DFT results

Compound & Symmetry & Case & Method & Remark & Result \\
\hline
sphalerite (ZnS) & - & biaxially strained by +1% in the (001) plane & PBEsol+D3 & - & strain energy 1.080 meV per atom; half-trace of the in-plane stress tensor (compression negative) 0.810 GPa \\
TiSnS$_4$ & I$\bar{4}$ & at the lattice parameters of ZrSnS$_4$ & GGA-PBE & doubtful: it relaxed to a cell whose proportions differ from the given one's by over 8% & electron band mass 0.64 m₀ \\
NbCu3 & Pm-3m & on the lattice of NbZn3 & GGA-PBEsol & - & mean nearest-neighbour distance 2.744 Å; ⟨d$_{NN}$⟩ (Cu site, 12-fold coordination) 2.744 Å \\
NaCl-type HfC & - & applied [001]–[110] shear of +4.5% & GGA-PBEsol & - & density of states N(E) averaged over approximately E$_F$ ± 0.2 eV 0.146 states/eV per atom; ħω_p (directional average) 3.613 eV; ρ × λ (directional average) 26.47 10⁻¹⁶ Ω m²; strain energy 13.41 meV per atom; shear stress 7.808 GPa \\